Computed values

1. hydrogen-passivated silicon (001) 2×1 surface having SB steps without rebonded edge atoms, reaction Si2H6(g) + H* → SiH3* + SiH4(g) (exchange with a surface group; the molecule's Si atom gives one of its own H atoms to the leaving group, and takes the surface's) at a surface Si atom at a step's edge, surface cell area 4.73 nm²: r²SCAN+rVV10 d_Si-Si (new bond, final state) 2.35 Å, Si–H distance for the bond formed in the reaction, in the product 1.48 Å
2. TaTiN2 in I4_1/amd, No. 141, Mo substitutional on Ti, chemically ordered alloy: DFT (r2SCAN) (remark: not checked against measurements) heat of solution of molybdenum (references: bulk Mo and bulk Ti) 3.03 eV
3. the gas-phase dissociative electron attachment e⁻ + Os(OH)2 → Os(OH)⁻ + OH: ωB97M-V//ωB97X-D3(BJ) (remark: not checked against measurements; a ground state's spin is unsure) thermodynamic threshold (T = 0 K) 3.28 eV
4. amorphous oxide with a metal composition of In:Ga:Zn = 1:2:1, O atom (neighbours Zn at 1.90 Å (which has 4 O), Ga at 1.98 Å (5 O), In at 2.16 Å (5 O), In at 2.26 Å (5 O); 2.76 Å from the defect) at an O vacancy holding one H (charge -1; as H on metal; the missing O was bonded to 2 In and 1 Ga; nearest metals Ga at 1.6 Å, In at 1.9 Å, In at 2.3 Å, In at 3.2 Å and Zn at 3.3 Å): LAK on r²SCAN geometries (remark: such values missed their lab check; a learned potential made the glass; metals trap two of the electrons, and in HSE06 such forms are almost never as stable as charge +1) ¹⁷O quadrupolar coupling constant C_Q -2.00 MHz, quadrupolar asymmetry parameter ηQ 0.52